DFT results

| formula | case | functional | remark | C44 [GPa] | C55 [GPa] | C66 [GPa] |
|---|---|---|---|---|---|---|
| HfO2:(Ca,Mo) in the polar Pca2₁ phase, on 3.12% and 3.12% of cation sites respectively | stress-free, one quasi-random Hf30CaMoO64 cell, single domain, axis 1 the long one and 3 along the polarization as counted from fluorite | PBEsol | not checked against measurements | 86 | 86 | 126 |
| polar Pca2₁ phase of Hf0.5Zr0.5O2 with 3.12 cat.% Sc and H on 1.56% of anion sites | stress-free, one quasi-random Zr16Hf15ScO63H cell, single domain, axis 1 the long one and 3 along the polarization as counted from fluorite | r²SCAN | not checked against measurements | 89 | 87 | 125 |
| layer-doped Pca21 HfO2 (La cation fraction 6.25%, adjacent cation planes parallel to the ab plane filled in succession, charge compensated by vacancies on 1.56% of the O sublattice) | stress-free, Hf30La2O63 cell, single domain, axis 1 the long one and 3 along the polarization as counted from fluorite | r²SCAN | not checked against measurements | 89 | 84 | 120 |
| HfO2:(Al,P) in the polar Pca2₁ phase, on 3.12% and 3.12% of cation sites respectively | stress-free, one quasi-random Hf30AlPO64 cell, single domain, axis 1 the long one and 3 along the polarization as counted from fluorite | r²SCAN | not checked against measurements; a more distorted form of the stress-free polar phase is lower | 83 | 67 | 109 |